DFT results

1. CoPt3O6 (Cmmm), P = 8 GPa: MS1 (remark: not the ground state) average volume per atom 10.8 Å³/atom
2. SiTe2 (Ibam), +1.5% biaxial strain in the (001) plane: r2SCAN+D3(BJ) average volume per atom 35.7 Å³/atom